gaseous TiI4, 10 Pa in 100 Pa of N2
functional: CCSD(T)//PBE0-D3(BJ)
remark: not checked against measurements
log10 of the fraction of formula units in monomeric form at equilibrium at 100 °C: 0.0
log10 of the fraction of formula units in monomeric form at equilibrium at 200 °C: 0.0
log10 of the fraction of formula units in monomeric form at equilibrium at 300 °C: 0.0
log10 of the fraction of formula units in monomeric form at equilibrium at 400 °C: 0.0

gaseous MoO2I2, 10 Pa in 100 Pa of N2
functional: CCSD(T)//PBE0-D3(BJ)
remark: not checked against measurements
log10 of the fraction of formula units in monomeric form at equilibrium at 100 °C: 0.0
log10 of the fraction of formula units in monomeric form at equilibrium at 200 °C: 0.0
log10 of the fraction of formula units in monomeric form at equilibrium at 300 °C: 0.0
log10 of the fraction of formula units in monomeric form at equilibrium at 400 °C: 0.0

gaseous Ta(CH3O)5, 10 Pa in 100 Pa of N2
functional: ωB97M-V//PBE0-D3(BJ)
remark: not checked against measurements
log10 of the fraction of formula units in monomeric form at equilibrium at 100 °C: -3.4
log10 of the fraction of formula units in monomeric form at equilibrium at 200 °C: -1.0
log10 of the fraction of formula units in monomeric form at equilibrium at 300 °C: 0.0
log10 of the fraction of formula units in monomeric form at equilibrium at 400 °C: 0.0

gaseous MoOF4, 10 Pa in 100 Pa of N2
functional: PBE0-D3(BJ)
remark: not checked against measurements
log10 of the fraction of formula units in monomeric form at equilibrium at 100 °C: 0.0
log10 of the fraction of formula units in monomeric form at equilibrium at 200 °C: 0.0
log10 of the fraction of formula units in monomeric form at equilibrium at 300 °C: 0.0
log10 of the fraction of formula units in monomeric form at equilibrium at 400 °C: 0.0

gaseous Ru(CO)4, 10 Pa in 100 Pa of N2
functional: ωB97M(2)//PBE0-D3(BJ)
remark: not checked against measurements; far from the other functionals
log10 of the fraction of formula units in monomeric form at equilibrium at 100 °C: -12.2
log10 of the fraction of formula units in monomeric form at equilibrium at 200 °C: -7.5
log10 of the fraction of formula units in monomeric form at equilibrium at 300 °C: -4.5
log10 of the fraction of formula units in monomeric form at equilibrium at 400 °C: -2.4

gaseous HfF4, 10 Pa in 100 Pa of N2
functional: ωB97M-V//PBE0-D3(BJ)
remark: not checked against measurements
log10 of the fraction of formula units in monomeric form at equilibrium at 100 °C: -1.4
log10 of the fraction of formula units in monomeric form at equilibrium at 200 °C: -0.1
log10 of the fraction of formula units in monomeric form at equilibrium at 300 °C: 0.0
log10 of the fraction of formula units in monomeric form at equilibrium at 400 °C: 0.0

gaseous AlCl3, 10 Pa in 100 Pa of N2
functional: ωB97M(2)//PBE0-D3(BJ)
remark: not checked against measurements
log10 of the fraction of formula units in monomeric form at equilibrium at 100 °C: -2.7
log10 of the fraction of formula units in monomeric form at equilibrium at 200 °C: -0.8
log10 of the fraction of formula units in monomeric form at equilibrium at 300 °C: 0.0
log10 of the fraction of formula units in monomeric form at equilibrium at 400 °C: 0.0

gaseous Cu(iPr-amd), 10 Pa in 100 Pa of N2, iPr-amd: N,N'-diisopropylacetamidinate
functional: ωB97M-V//PBE0-D3(BJ)
remark: not checked against measurements
log10 of the fraction of formula units in monomeric form at equilibrium at 100 °C: -19.5
log10 of the fraction of formula units in monomeric form at equilibrium at 200 °C: -13.6
log10 of the fraction of formula units in monomeric form at equilibrium at 300 °C: -9.8
log10 of the fraction of formula units in monomeric form at equilibrium at 400 °C: -7.2

gaseous ScCp2Cl, 10 Pa in 100 Pa of N2
functional: PBE0-D3(BJ)
remark: not checked against measurements
log10 of the fraction of formula units in monomeric form at equilibrium at 100 °C: -3.3
log10 of the fraction of formula units in monomeric form at equilibrium at 200 °C: -0.9
log10 of the fraction of formula units in monomeric form at equilibrium at 300 °C: 0.0
log10 of the fraction of formula units in monomeric form at equilibrium at 400 °C: 0.0

gaseous Al(CH3CH2CH2CH2)(CH3)2, 10 Pa in 100 Pa of N2
functional: CCSD(T)//PBE0-D3(BJ)
remark: not checked against measurements
log10 of the fraction of formula units in monomeric form at equilibrium at 100 °C: 0.0
log10 of the fraction of formula units in monomeric form at equilibrium at 200 °C: 0.0
log10 of the fraction of formula units in monomeric form at equilibrium at 300 °C: 0.0
log10 of the fraction of formula units in monomeric form at equilibrium at 400 °C: 0.0

gaseous NbBr5, 10 Pa in 100 Pa of N2
functional: ωB97M-V//PBE0-D3(BJ)
remark: not checked against measurements
log10 of the fraction of formula units in monomeric form at equilibrium at 100 °C: 0.0
log10 of the fraction of formula units in monomeric form at equilibrium at 200 °C: 0.0
log10 of the fraction of formula units in monomeric form at equilibrium at 300 °C: 0.0
log10 of the fraction of formula units in monomeric form at equilibrium at 400 °C: 0.0

gaseous MoCl5, 10 Pa in 100 Pa of N2
functional: r²SCAN-D4//PBE0-D3(BJ)
remark: not checked against measurements; a ground state's spin is unsure
log10 of the fraction of formula units in monomeric form at equilibrium at 100 °C: 0.0
log10 of the fraction of formula units in monomeric form at equilibrium at 200 °C: 0.0
log10 of the fraction of formula units in monomeric form at equilibrium at 300 °C: 0.0
log10 of the fraction of formula units in monomeric form at equilibrium at 400 °C: 0.0